We ran PBEsol at r2SCAN's lattice on a Mg_{Si}-P_{C} pair in 4H-SiC (space group P6₃mc) (4H polytype, 0 charge state, Cs symmetry close to C_3v) and found that its mean distance from Mg to 2 C neighbours (for the defect's Mg) is 2.045 Å.